| Crystal | Space group | System | Functional | Remark | Principal ¹¹⁹Sn hyperfine coupling constant of smallest magnitude [MHz] | Principal ¹¹⁹Sn hyperfine coupling constant of intermediate magnitude [MHz] | Principal ¹¹⁹Sn hyperfine coupling constant of largest magnitude [MHz] |
|---|---|---|---|---|---|---|---|
| rutile SnO2 | P42/mnm | Ga on Sn's site next to Zn on Sn's site, charge -2, spin 1/2, about Cs symmetry, nucleus: Sn with 6 O at 1.99 to 2.11 Å, 3.71 Å from the atom with the most spin | hybrid DFT (HSE06) | the isotropic part lacks core polarization | 7.78 | 9.01 | 9.38 |